DFT results

crystal, symmetry, case, method, A_iso(¹³C) [MHz], axial component b of the carbon-13 hyperfine tensor (A∥ = a + 2b) [MHz], spin-up minus spin-down electron count in the atom's Voronoi cell [electrons]
4H-SiC, P63mc, "O on C's site, 4H polytype, charge +1, spin 1/2, on the hexagonal site of C, about Cs symmetry, nucleus: C with 4 Si at 1.88 to 1.90 Å, 4.59 Å from the atom with the most spin, mean of 2 alike", DD-PBE0 on HSE06 geometries, 18.8, 0.97, 0.012